First-principles data

β-Ga2O3 (space group C2/m), Ni on Ga's site, on the Ga site with 6 O neighbours at a mean 2.00 Å, net spin 0 μB at charge +1 and 1 μB at charge 0
functional: DFT-r2SCAN
remark: the host also self-traps holes; such barriers missed their lab check, and real ones can be far lower
hole capture barrier E$_b$ (classical, CCD, initial charge state q = 0): 0.00 eV
Marcus hole-capture barrier, q = 0: 0.00 eV